Computed values

Within r2SCAN+rVV10, Ba$_{2}$ReO$_{4}$ [I4/mmm, no. 139] is found to have a magnetization M of 0.00 μB per atom.

Within r²SCAN, Ba$_{4}$Fe$_{4}$O$_{9}$F$_{2}$ [C2, no. 5] is found to have a maximum atomic magnetic moment μ$_{max}$ of 3.66 Bohr magnetons, a magnetisation μ$_{0M}$ of 0.00 T and an E(lowest non-FM order) − E(FM) of -345 meV per magnetic atom.

ZrPtH [P4/nmm] was studied in derived from r2SCAN and from the RPA on formation and cohesion (on PBE's orbitals), where its RPA correction to the formation energy equals 0.06 eV/atom.

Mn4SbI5 [P-1] was studied in r2SCAN+U, where its ρ equals 4.18 g/cc and its energy relative to competing phases equals 5 meV/atom.

VWC2 [P-6m2] was studied in r²SCAN, where its ρ equals 11.03 g/cc, its E$_{coh}$ equals 7.33 eV/atom and its density of states at the Fermi level equals 0.21 per eV per atom.

Ca$_{3}$Lu$_{2}$Hf$_{3}$O$_{12}$ [P1, no. 1] was studied in HSE06, where its calculated minimum direct band gap equals 6.09 eV.

SbI$_{3}$ [Pnma, no. 62] was studied in r2SCAN+rVV10, where its enthalpy of formation equals -0.32 eV/atom. When SbI3 (BiI3 type, R-3) is measured, the formation enthalpy is -23 kcal/mol (298 K).

Ta$_{2}$WSiC [Cmcm, no. 63] was studied in r²SCAN, where its average volume per atom equals 13.8 Å³/atom.